{"formula": "homogeneous gas-phase protolytic reaction between Ta(CH₃O)₂(CH₃)Cl₂ and CH₃OH producing Ta(CH₃O)₃Cl₂ and CH₄", "xc": "transition-state theory with Eckart tunneling on ωB97M-V//ωB97X-D3(BJ)", "remark": "this method missed its lab check on rates", "log10 of the per-collision reaction probability at 100 °C in the high-pressure limit": -6.4, "log10 of the per-collision reaction probability at 200 °C in the high-pressure limit": -6.3, "log10 of the per-collision reaction probability at 300 °C in the high-pressure limit": -6.2, "log10 of the per-collision reaction probability at 400 °C in the high-pressure limit": -6.1}
{"formula": "gas-phase protolysis of the vanadium complex V(N(CH₃)₂)4 by CH₃OH to give V(N(CH₃)₂)3(CH₃O) + HN(CH₃)₂", "xc": "transition-state theory with Eckart tunneling on ωB97M-V//ωB97X-D3(BJ)", "remark": "this method missed its lab check on rates", "log10 of the per-collision reaction probability at 100 °C in the high-pressure limit": -7.8, "log10 of the per-collision reaction probability at 200 °C in the high-pressure limit": -7.4, "log10 of the per-collision reaction probability at 300 °C in the high-pressure limit": -7.1, "log10 of the per-collision reaction probability at 400 °C in the high-pressure limit": -6.9}
{"formula": "gas-phase ligand exchange AlH(CH3CH(CH3)O)(CH3) + SiH4 → AlH2(CH3CH(CH3)O) + SiH3CH3", "xc": "transition-state theory with Eckart tunneling on ωB97M-V//ωB97X-D3(BJ)", "remark": "not checked against measurements", "log10 of the per-collision reaction probability at 100 °C in the high-pressure limit": -20.8, "log10 of the per-collision reaction probability at 200 °C in the high-pressure limit": -17.5, "log10 of the per-collision reaction probability at 300 °C in the high-pressure limit": -15.3, "log10 of the per-collision reaction probability at 400 °C in the high-pressure limit": -13.7}
{"formula": "homogeneous gas-phase protolytic reaction between SiHBr₃ and H₂ producing SiH₂Br₂ and HBr", "xc": "transition-state theory with Eckart tunneling on ωB97M-V//ωB97X-D3(BJ)", "remark": "this method missed its lab check on rates", "log10 of the per-collision reaction probability at 100 °C in the high-pressure limit": -34.6, "log10 of the per-collision reaction probability at 200 °C in the high-pressure limit": -27.9, "log10 of the per-collision reaction probability at 300 °C in the high-pressure limit": -23.5, "log10 of the per-collision reaction probability at 400 °C in the high-pressure limit": -20.4}
{"formula": "bimolecular gas-phase addition step HF + MoO₂Br₂ → MoO(OH)Br₂F", "xc": "transition-state theory with Eckart tunneling on ωB97M-V//ωB97X-D3(BJ)", "remark": "not checked against measurements; may be far slower at low pressure", "log10 of the per-collision reaction probability at 100 °C in the high-pressure limit": -12.3, "log10 of the per-collision reaction probability at 200 °C in the high-pressure limit": -10.7, "log10 of the per-collision reaction probability at 300 °C in the high-pressure limit": -9.6, "log10 of the per-collision reaction probability at 400 °C in the high-pressure limit": -8.8}
{"formula": "homogeneous gas-phase protolytic reaction between SiCl₄ and CH₃SH producing SiCl₃SCH₃ and HCl", "xc": "transition-state theory with Eckart tunneling on ωB97M-V//ωB97X-D3(BJ)", "remark": "this method missed its lab check on rates", "log10 of the per-collision reaction probability at 100 °C in the high-pressure limit": -23.2, "log10 of the per-collision reaction probability at 200 °C in the high-pressure limit": -19.3, "log10 of the per-collision reaction probability at 300 °C in the high-pressure limit": -16.7, "log10 of the per-collision reaction probability at 400 °C in the high-pressure limit": -14.9}
{"formula": "homogeneous gas-phase protolytic reaction between SiH₂Cl₂ and H₂ producing SiH₃Cl and HCl", "xc": "transition-state theory with Eckart tunneling on ωB97M-V//ωB97X-D3(BJ)", "remark": "this method missed its lab check on rates", "log10 of the per-collision reaction probability at 100 °C in the high-pressure limit": -33.8, "log10 of the per-collision reaction probability at 200 °C in the high-pressure limit": -27.4, "log10 of the per-collision reaction probability at 300 °C in the high-pressure limit": -23.1, "log10 of the per-collision reaction probability at 400 °C in the high-pressure limit": -20.1}
{"formula": "gas-phase oxidative addition of GeH₄ at Rh(C₂H₄)₂(acac) to form RhH(C₂H₄)₂(GeH₃)(acac)", "case": "acac: acetylacetonate", "xc": "transition-state theory with Eckart tunneling on ωB97M-V//ωB97X-D3(BJ)", "remark": "this method missed its lab check on rates; may be far slower at low pressure", "log10 of the per-collision reaction probability at 100 °C in the high-pressure limit": -9.3, "log10 of the per-collision reaction probability at 200 °C in the high-pressure limit": -8.2, "log10 of the per-collision reaction probability at 300 °C in the high-pressure limit": -7.5, "log10 of the per-collision reaction probability at 400 °C in the high-pressure limit": -7.0}
{"formula": "the gas-phase ligand exchange Ir(acac)(CO)2 + GeH4 → IrH(CO)2 + GeH3OC(CH3)(CHC(CH3)(O))", "case": "acac: acetylacetonate", "xc": "transition-state theory with Eckart tunneling on ωB97M-V//ωB97X-D3(BJ)", "remark": "not checked against measurements", "log10 of the per-collision reaction probability at 100 °C in the high-pressure limit": -24.9, "log10 of the per-collision reaction probability at 200 °C in the high-pressure limit": -19.0, "log10 of the per-collision reaction probability at 300 °C in the high-pressure limit": -16.0, "log10 of the per-collision reaction probability at 400 °C in the high-pressure limit": -14.2}
{"formula": "homogeneous gas-phase protolytic reaction between Ta(CH₃O)₃(NH₂)₂ and NH₃ producing Ta(CH₃O)₂(NH₂)₃ and CH₃OH", "xc": "transition-state theory with Eckart tunneling on ωB97M-V//ωB97X-D3(BJ)", "remark": "this method missed its lab check on rates", "log10 of the per-collision reaction probability at 100 °C in the high-pressure limit": -10.2, "log10 of the per-collision reaction probability at 200 °C in the high-pressure limit": -9.0, "log10 of the per-collision reaction probability at 300 °C in the high-pressure limit": -8.1, "log10 of the per-collision reaction probability at 400 °C in the high-pressure limit": -7.5}
{"formula": "reaction RuF₅(g) + SiH₃N(CH₃)₂(g) → Ru(N(CH₃)₂)F₄(g) + SiH₃F(g) (ligand exchange)", "xc": "transition-state theory with Eckart tunneling on ωB97M-V//ωB97X-D3(BJ)", "remark": "not checked against measurements; in ωB97M-V at 300 °C it's limited by collisions, so only an upper bound; needs a change of spin, so may be far slower; overstated, as the saddle lies below the reactants", "common logarithm of the reaction probability per collision, high-pressure limit, 100 °C, quartet path": 0.0, "common logarithm of the reaction probability per collision, high-pressure limit, 200 °C, quartet path": 0.0, "common logarithm of the reaction probability per collision, high-pressure limit, 300 °C, quartet path": 0.0, "common logarithm of the reaction probability per collision, high-pressure limit, 400 °C, quartet path": 0.0}
{"formula": "the gas-phase protolysis Ga(CH3O)2(CH3) + CH3OH → Ga(CH3O)3 + CH4", "xc": "transition-state theory with Eckart tunneling on ωB97M-V//ωB97X-D3(BJ)", "remark": "this method missed its lab check on rates", "log10 of the per-collision reaction probability at 100 °C in the high-pressure limit": -14.4, "log10 of the per-collision reaction probability at 200 °C in the high-pressure limit": -12.6, "log10 of the per-collision reaction probability at 300 °C in the high-pressure limit": -11.4, "log10 of the per-collision reaction probability at 400 °C in the high-pressure limit": -10.5}
{"formula": "homogeneous gas reaction in which Ta(CH₃O)₅ and SiH₂Cl₂ swap ligands to yield Ta(CH₃O)₄Cl and SiH₂ClOCH₃", "xc": "transition-state theory with Eckart tunneling on ωB97M-V//ωB97X-D3(BJ)", "remark": "not checked against measurements; overstated, as the saddle lies below the reactants", "log10 of the per-collision reaction probability at 100 °C in the high-pressure limit": -2.4, "log10 of the per-collision reaction probability at 200 °C in the high-pressure limit": -3.4, "log10 of the per-collision reaction probability at 300 °C in the high-pressure limit": -4.1, "log10 of the per-collision reaction probability at 400 °C in the high-pressure limit": -4.5}
{"formula": "homogeneous gas-phase protolytic reaction between MoClF₃ and HF producing MoF₄ and HCl", "xc": "transition-state theory with Eckart tunneling on ωB97M-V//ωB97X-D3(BJ)", "remark": "this method missed its lab check on rates", "log10 of the per-collision reaction probability at 100 °C in the high-pressure limit": -8.6, "log10 of the per-collision reaction probability at 200 °C in the high-pressure limit": -7.6, "log10 of the per-collision reaction probability at 300 °C in the high-pressure limit": -6.9, "log10 of the per-collision reaction probability at 400 °C in the high-pressure limit": -6.5}
{"formula": "homogeneous gas reaction in which SiH₃I and BH₃ swap ligands to yield SiH₄ and BH₂I", "xc": "transition-state theory with Eckart tunneling on ωB97M-V//ωB97X-D3(BJ)", "remark": "not checked against measurements", "log10 of the per-collision reaction probability at 100 °C in the high-pressure limit": -10.4, "log10 of the per-collision reaction probability at 200 °C in the high-pressure limit": -9.0, "log10 of the per-collision reaction probability at 300 °C in the high-pressure limit": -8.1, "log10 of the per-collision reaction probability at 400 °C in the high-pressure limit": -7.4}
{"formula": "homogeneous gas-phase protolytic reaction between ReF₆ and HCl producing ReClF₅ and HF", "xc": "transition-state theory with Eckart tunneling on ωB97M-V//ωB97X-D3(BJ)", "remark": "this method missed its lab check on rates; strong spin-orbit coupling is left out", "log10 of the per-collision reaction probability at 100 °C in the high-pressure limit": -17.8, "log10 of the per-collision reaction probability at 200 °C in the high-pressure limit": -14.9, "log10 of the per-collision reaction probability at 300 °C in the high-pressure limit": -13.0, "log10 of the per-collision reaction probability at 400 °C in the high-pressure limit": -11.6}